First-principles data

Compound; Space group; Case; Theory; Result
lautite (CuAsS); Pnma; +2.25% equibiaxial strain in (001), other strain components zero; DFT-PBEsol; "avg. NN distance rNN 2.294 Å; minimum first-shell distance around S 2.289 Å; maximum first-shell bond length around sulfur 2.303 Å"
NbAs; I4_1md; under biaxial strain of +2% in the (001) plane; DFT-PBEsol; "strain-induced change in total energy 13.38 meV atom⁻¹; direction-averaged in-plane stress σip (positive for tension) 5.936 GPa"
Sn5S2Se2Te; R-3m; -; PET-OMat-S (machine-learned potential); single-crystal elastic constant C44 38.79 GPa
ScInN2; R-3m; -; HSE03; calculated band-gap energy 2.89 eV
GaTe; -; two-dimensional (2D) nanosheet; HSE06@PBE; calculated minimum direct energy gap 2.518 eV
ZrHfO4; I-4m2; +3% biaxial strain in the (001) plane; DFT-r2SCAN; me* 0.63 m_0
SnCdZn2O4; Pm; -; DFT-PBEsol; "density 6.546 g cm⁻³; avg. NN distance rNN 2.034 Å; lattice parameter a 5.357 Å; b-axis length 3.260 Å; c 6.187 Å; conventional unit cell angle β 91.17 degrees"
Na2HgO2; I4/mmm; -; PET-OMat-S (machine-learned potential); lowest zone-centre optic mode frequency (negative when imaginary) 113.9 cm⁻¹